Calculated properties

We ran r2SCAN on an In atom (bonded to 6 O; 3.36 Å from the defect) at an O vacancy holding two H (charge +2; as one H on metal and a hydroxyl; the missing O was bonded to 2 In and 1 Ga; nearest metals Ga at 1.9 Å, In at 2.0 Å, In at 2.3 Å, Ga at 3.3 Å and Zn at 3.6 Å) in amorphous InGaZnO4 quenched at 3 K/ps (remark: not checked against measurements; a learned potential made the glass; without the cell's charged background, about 0.2 eV higher per unit of positive charge; with the core hole its sign may differ) and found that its In 1s binding energy shift in the initial-state approximation, relative to the In mean in the pristine film is -0.36 eV and its In 1s binding energy shift in the initial-state approximation, relative to the same atom without the defect is 0.13 eV.